{"formula": "gas-phase oxidative addition Cu(hfac) + SiH2Cl2 → Cu(SiH2Cl)(hfac)Cl", "case": "hfac: hexafluoroacetylacetonate", "xc": "PBE0-D3(BJ)//ωB97X-D3(BJ)", "remark": "the same calculation in ωB97M-V missed its lab check on transition metals' reaction enthalpies; a species has a lower, rearranged form; a species is a high-lying triplet, not what would really form", "ΔH_rxn at 298 K [kJ/mol]": 141.4}
{"formula": "the gas-phase ligand exchange ZrH2Cl2 + BH3 → ZrH3Cl + BH2Cl", "xc": "ωB97M-V//ωB97X-D3(BJ)", "remark": "not checked against measurements", "ΔH_rxn at 298 K [kJ/mol]": 117.3, "molar Gibbs energy change on reaction at 100 °C and a pressure of 1 bar [kJ/mol]": 113.8, "molar Gibbs energy change on reaction at 200 °C and a pressure of 1 bar [kJ/mol]": 112.7, "molar Gibbs energy change on reaction at 300 °C and a pressure of 1 bar [kJ/mol]": 111.6, "molar Gibbs energy change on reaction at 400 °C and a pressure of 1 bar [kJ/mol]": 110.5}
{"formula": "gas-phase ligand exchange AlH(CH3)2 + Si(CH3)3(N(CH3)2) → AlH(N(CH3)2)(CH3) + Si(CH3)4", "xc": "PW6B95-D3(BJ)//ωB97X-D3(BJ)", "remark": "not checked against measurements", "ΔH_rxn at 298 K [kJ/mol]": -44.7}
{"formula": "the gas-phase protolysis WOF2I2 + HI → WOFI3 + HF", "xc": "ωB97M-V//ωB97X-D3(BJ)", "remark": "this method missed its lab check on transition metals' reaction enthalpies", "ΔH_rxn at 298 K [kJ/mol]": 46.2, "molar Gibbs energy change on reaction at 100 °C and a pressure of 1 bar [kJ/mol]": 46.2, "molar Gibbs energy change on reaction at 200 °C and a pressure of 1 bar [kJ/mol]": 46.7, "molar Gibbs energy change on reaction at 300 °C and a pressure of 1 bar [kJ/mol]": 47.1, "molar Gibbs energy change on reaction at 400 °C and a pressure of 1 bar [kJ/mol]": 47.7}
{"formula": "the gas-phase protolysis RuF5 + HI → RuF4I + HF", "xc": "ωB97M-V//ωB97X-D3(BJ)", "remark": "this method missed its lab check on transition metals' reaction enthalpies", "ΔH_rxn at 298 K [kJ/mol]": -111.9, "molar Gibbs energy change on reaction at 100 °C and a pressure of 1 bar [kJ/mol]": -110.3, "molar Gibbs energy change on reaction at 200 °C and a pressure of 1 bar [kJ/mol]": -109.9, "molar Gibbs energy change on reaction at 300 °C and a pressure of 1 bar [kJ/mol]": -109.4, "molar Gibbs energy change on reaction at 400 °C and a pressure of 1 bar [kJ/mol]": -109.0}
{"formula": "abstraction reaction MoO2Br2 + GeH3 → MoO2Br + GeH3Br in the gas phase", "xc": "ωB97M-V//ωB97X-D3(BJ)", "remark": "this method missed its lab check on transition metals' reaction enthalpies", "ΔH_rxn at 298 K [kJ/mol]": -12.4, "molar Gibbs energy change on reaction at 100 °C and a pressure of 1 bar [kJ/mol]": -19.7, "molar Gibbs energy change on reaction at 200 °C and a pressure of 1 bar [kJ/mol]": -21.7, "molar Gibbs energy change on reaction at 300 °C and a pressure of 1 bar [kJ/mol]": -23.6, "molar Gibbs energy change on reaction at 400 °C and a pressure of 1 bar [kJ/mol]": -25.5}
{"formula": "gas-phase silylation Hf(N(CH3)2)3Cp + Si2H6 → Hf(N(CH3)2)2(SiH3)Cp + SiH3N(CH3)2", "xc": "r2SCAN-D4//ωB97X-D3(BJ)", "remark": "not checked against measurements", "ΔH_rxn at 298 K [kJ/mol]": 30.7}
{"formula": "the gas-phase protolysis Mo(CH2CHCH2)Cp(CO)2 + (CH3)3CNH2 → Mo((CH3)3CNH)Cp(CO)2 + CH3CHCH2", "xc": "ωB97M-V//ωB97X-D3(BJ)", "remark": "this method missed its lab check on transition metals' reaction enthalpies", "ΔH_rxn at 298 K [kJ/mol]": 45.3, "molar Gibbs energy change on reaction at 100 °C and a pressure of 1 bar [kJ/mol]": 40.0, "molar Gibbs energy change on reaction at 200 °C and a pressure of 1 bar [kJ/mol]": 39.2, "molar Gibbs energy change on reaction at 300 °C and a pressure of 1 bar [kJ/mol]": 38.7, "molar Gibbs energy change on reaction at 400 °C and a pressure of 1 bar [kJ/mol]": 38.2}
{"formula": "gas-phase reaction MoO(NH2)2Cl2 + NH3 → MoO(NH2)3Cl + HCl", "xc": "PBE0-D3(BJ)//ωB97X-D3(BJ)", "remark": "the same calculation in ωB97M-V missed its lab check on transition metals' reaction enthalpies", "ΔH_rxn at 298 K [kJ/mol]": 39.1}
{"formula": "gas-phase reaction WOF3I + HI → WOF2I2 + HF", "xc": "CCSD(T)//ωB97X-D3(BJ)", "remark": "the same calculation in ωB97M-V missed its lab check on transition metals' reaction enthalpies", "ΔH_rxn at 298 K [kJ/mol]": 20.8}
{"formula": "gas-phase reaction Ta(OH)2I3 + H2O → Ta(OH)3I2 + HI", "xc": "PW6B95-D3(BJ)//ωB97X-D3(BJ)", "remark": "the same calculation in ωB97M-V missed its lab check on transition metals' reaction enthalpies", "ΔH_rxn at 298 K [kJ/mol]": -4.0}
{"formula": "metathesis reaction ReF6 + TiCl4 → ReClF5 + TiCl3F in the gas phase", "xc": "PBE0-D3(BJ)//ωB97X-D3(BJ)", "remark": "not checked against measurements; strong spin-orbit coupling is left out", "ΔH_rxn at 298 K [kJ/mol]": -17.5}
{"formula": "the gas-phase protolysis ScCl3 + PH3 → Sc(PH2)Cl2 + HCl", "xc": "PBE0-D3(BJ)//ωB97X-D3(BJ)", "remark": "the same calculation in ωB97M-V missed its lab check on transition metals' reaction enthalpies", "ΔH_rxn at 298 K [kJ/mol]": 150.5}
{"formula": "gas-phase reaction of cobalt acetylacetonate, Co(acac)2, with atomic oxygen to form Co(CH3C(O)CHC(CH2)O)(acac) and OH", "case": "acac: acetylacetonate", "xc": "PW6B95-D3(BJ)//ωB97X-D3(BJ)", "remark": "the same calculation in ωB97M-V missed its lab check on transition metals' reaction enthalpies", "ΔH_rxn at 298 K [kJ/mol]": -40.3}
{"formula": "the gas-phase ligand exchange IrCl3 + SiH(CH3)3 → IrHCl2 + SiCl(CH3)3", "xc": "r2SCAN-D4//ωB97X-D3(BJ)", "remark": "not checked against measurements; strong spin-orbit coupling is left out", "ΔH_rxn at 298 K [kJ/mol]": -132.1}
{"formula": "the gas-phase protolysis MoF6 + HBr → MoBrF5 + HF", "xc": "PW6B95-D3(BJ)//ωB97X-D3(BJ)", "remark": "the same calculation in ωB97M-V missed its lab check on transition metals' reaction enthalpies", "ΔH_rxn at 298 K [kJ/mol]": 22.2}